Calculated properties

HSE06-D3//r²SCAN+rVV10 run on PH3 adsorbed on low-cristobalite SiO2(101) with a surface Si–CH3 density of 4.9 nm⁻², non-dissociative adsorption, θ = 0.61 nm⁻² (remark: not checked against measurements) finished: adsorption energy E_ads (negative = exothermic) = -0.23 eV